Simulation summary

Q: What does r²SCAN give for WC-type NbN (P-6m2, #187) (uniaxially strained by +3% along [1-100], zero transverse strain)?
A: The density of states within about 0.2 eV of the Fermi level is 0.083 states/eV per atom, the energy relative to the unstrained cell is 17.20 meV/atom and the uniaxial stress, positive in tension is 16.37 GPa.

Q: What does GGA-PBEsol give for PtCu2 (C2/m, #12)?
A: The theoretical band gap is 0.00 eV.

Q: What does LDA give for NiSi2 (Fm-3m, #225) (uniaxially strained by +2% along [111], zero transverse strain)?
A: The lowest optical phonon at the zone centre (negative if imaginary) is 289.5 cm⁻¹.

Q: What does GGA-PBEsol give for InB2N2P (P3m1, #156) (remark: without LO-TO splitting)?
A: The highest zone-center phonon frequency is 962 cm-1.

Q: What does r²SCAN give for inverse spinel Zn2SnO4 (Imma, #74)?
A: The volume is 11.7 Å³/atom.

Q: What does rev-vdW-DF2 give for VSn2Se6 (P-3m1, #164)?
A: The formation energy is -0.40 eV/atom.

Task: estimate the GGA-PBEsol result for LaPb2TaO6 (R3) (R3 order with 64% unlike pairs).
Answer: volume 15.6 Å³/atom

Task: estimate the vdW-DF-cx result for AgAlNCl (R3m, #160).
Answer: density of states within about 0.2 eV of the Fermi level 0.463 states/eV per atom

Task: estimate the GGA-PBE result for PbSrSn2O6 (Pmm2, #25).
Answer: formation energy -1.75 eV/atom

Q: What does GGA-PBEsol give for In3PAsSb (Cm) (+3% uniaxial strain along [100])?
A: The theoretical band gap is 0.00 eV.

Experimentally, AlAs (F-43m) has a smallest direct gap of 3.03 eV (zincblende, 300 K, excitonic gap, high impurity content, photoluminescence).
Task: estimate the SCAN result for zinc-blende AlAs.
Answer: theoretical smallest direct gap 2.545 eV

Task: estimate the GGA-PBE result for Sr2ZnS3 (Pnma, #62) (+2.4% biaxial strain in (001), no Poisson relaxation).
Answer: mean distance to the nearest neighbour 2.595 Å, shortest distance from S to its first shell of neighbours 2.340 Å and longest distance from S to its first shell of neighbours 2.467 Å